Simulation summary

We ran HSE06 on Bi incorporated on the Te sublattice ($\mathrm{Bi_{Te}}$) (next to 2 Re and 1 Sn) in Re$_{3}$SnS$_{4}$Te$_{4}$ [R3m] (1 in 16) and found that its density of states within about 0.4 eV of the Fermi energy is 0.330 states/eV per atom.
When NiAs-type aluminum arsenide [P6$_{3}$/mmc] is calculated with HSE12, the density of states within about 0.4 eV of the Fermi energy is 0.136 states/eV per atom.
When a neutral Te-site vacancy ($\mathrm{V_{Te}}$) (next to 4 Cd and 2 Mg) in ordered Mg$_{0.5}$Cd$_{0.5}$Te [C2/m] (48-atom cell) is calculated with LDA, the density of states within about 0.4 eV of the Fermi energy is 0.132 states/eV per atom.
We ran MVS on ZrRhGa [Amm2] and found that its density of states within about 0.4 eV of the Fermi energy is 0.682 states/eV per atom.